Computed values

Cs3FrI4 in Cmmm, orthorhombic by PET-MAD-S 1.6 (machine-learned potential) -> Voigt–Reuss–Hill shear modulus 4.26 GPa, Hill-averaged Young's modulus 10.84 GPa, Poisson's ratio (Hill) 0.271, polycrystalline longitudinal sound velocity 1.873 km/s, isotropic aggregate VS 1.049 km/s, ΘD (elastic) 88.53 K
BGaLi2Te4 in I-4, tetragonal by MACE-MPA-0 (machine-learned potential) -> Voigt–Reuss–Hill shear modulus 12.40 GPa, Hill-averaged Young's modulus 32.56 GPa, elastic modulus C11 42.29 GPa, elastic modulus C12 18.49 GPa, elastic modulus C13 25.52 GPa, elastic modulus C33 37.38 GPa
At3Cd in C2, monoclinic by LDA -> Voigt–Reuss–Hill shear modulus 5.82 GPa, Hill-averaged Young's modulus 15.02 GPa, Poisson's ratio (Hill) 0.291, polycrystalline longitudinal sound velocity 1.639 km/s, isotropic aggregate VS 0.890 km/s
AuHf2Pt in Cmmm, orthorhombic by MACE-MPA-0 (machine-learned potential) -> Voigt–Reuss–Hill shear modulus 25.58 GPa, Hill-averaged Young's modulus 72.63 GPa, Poisson's ratio (Hill) 0.420, polycrystalline longitudinal sound velocity 3.367 km/s, isotropic aggregate VS 1.252 km/s, ΘD (elastic) 158.4 K
TaZr2Ge6 in C222 by PET-OMat-S (machine-learned potential) -> Voigt–Reuss–Hill shear modulus 80.66 GPa, Hill-averaged Young's modulus 198.2 GPa, Poisson's ratio (Hill) 0.229, polycrystalline longitudinal sound velocity 5.246 km/s, isotropic aggregate VS 3.111 km/s, ΘD (elastic) 393.6 K
O6PbSc2Sn in R3, rhombohedral by MACE-MPA-0+D3(BJ) (machine-learned potential) -> Voigt–Reuss–Hill shear modulus 57.30 GPa, Hill-averaged Young's modulus 152.0 GPa, elastic modulus C11 246.1 GPa, elastic modulus C12 127.7 GPa, elastic modulus C13 96.07 GPa, elastic modulus C33 198.8 GPa
As2CaO6 in C2/m, monoclinic by PET-MAD-S 1.6 (machine-learned potential) -> Voigt–Reuss–Hill shear modulus 27.03 GPa, Hill-averaged Young's modulus 64.60 GPa, Poisson's ratio (Hill) 0.195, polycrystalline longitudinal sound velocity 4.437 km/s, isotropic aggregate VS 2.731 km/s, ΘD (elastic) 367.4 K
BiGeRb2SbSn in Cm, monoclinic by PBEsol -> Voigt–Reuss–Hill shear modulus 13.48 GPa, Hill-averaged Young's modulus 34.00 GPa, highest Γ-point phonon frequency of the simulation cell 192.9 cm-1, excess enthalpy over a mechanical mixture of P3m1 Rb2Sn2SbBi and P3m1 Rb2Ge2SbBi 6.677 meV per atom, Poisson's ratio (Hill) 0.261, polycrystalline longitudinal sound velocity 2.821 km/s
Br5K2P in I4mm, tetragonal by SevenNet-l3i5 (machine-learned potential) -> Voigt–Reuss–Hill shear modulus 4.76 GPa, Hill-averaged Young's modulus 12.08 GPa, elastic modulus C11 16.35 GPa, elastic modulus C12 5.18 GPa, elastic modulus C13 5.82 GPa, elastic modulus C33 12.86 GPa
ordered Mg0.25Cd0.25Zn0.5O in R3m, rhombohedral by PET-MAD-S 1.6 (machine-learned potential) -> Voigt–Reuss–Hill shear modulus 32.25 GPa, Hill-averaged Young's modulus 89.22 GPa, elastic modulus C11 182.9 GPa, elastic modulus C12 96.62 GPa, elastic modulus C13 89.76 GPa, elastic modulus C33 232.1 GPa
ordered HgS0.75Se0.25 in Pmm2, orthorhombic by PET-MAD-S 1.6 (machine-learned potential) -> Voigt–Reuss–Hill shear modulus 12.59 GPa, Hill-averaged Young's modulus 34.94 GPa, Poisson's ratio (Hill) 0.388, polycrystalline longitudinal sound velocity 3.020 km/s, isotropic aggregate VS 1.295 km/s, ΘD (elastic) 145.2 K
Ba2Br6InK in R3, rhombohedral by MACE-MPA-0 (machine-learned potential) -> Voigt–Reuss–Hill shear modulus 4.16 GPa, Hill-averaged Young's modulus 11.50 GPa, elastic modulus C11 23.09 GPa, elastic modulus C12 16.09 GPa, elastic modulus C13 13.19 GPa, elastic modulus C33 17.52 GPa
Au3CsRb2 in P4/mmm, tetragonal by PBEsol -> Voigt–Reuss–Hill shear modulus 8.58 GPa, Hill-averaged Young's modulus 21.81 GPa, elastic modulus C11 23.64 GPa, elastic modulus C12 12.03 GPa, elastic modulus C13 12.28 GPa
TiZnSi in Cmcm by PET-OMAD-S (machine-learned potential) -> Voigt–Reuss–Hill shear modulus 47.08 GPa, Hill-averaged Young's modulus 124.3 GPa, Poisson's ratio (Hill) 0.320, polycrystalline longitudinal sound velocity 5.723 km/s, isotropic aggregate VS 2.943 km/s, ΘD (elastic) 403.4 K
ordered Cd0.5Hg0.25Zn0.25Se0.75S0.25 in Pmm2, orthorhombic by PBEsol -> Voigt–Reuss–Hill shear modulus 18.09 GPa, Hill-averaged Young's modulus 49.01 GPa, highest Γ-point phonon frequency of the simulation cell 265.8 cm-1, excess enthalpy over a mechanical mixture of Pmm2 Cd2HgZnSe4 and Pmm2 Cd2HgZnS4 2.981 meV per atom, Poisson's ratio (Hill) 0.355, polycrystalline longitudinal sound velocity 3.624 km/s
SrMg2As2 in C2/m by PBEsol -> Voigt–Reuss–Hill shear modulus 37.34 GPa, Hill-averaged Young's modulus 90.04 GPa, highest Γ-point phonon frequency of the simulation cell 312.8 cm-1, Poisson's ratio (Hill) 0.206, polycrystalline longitudinal sound velocity 5.110 km/s, isotropic aggregate VS 3.111 km/s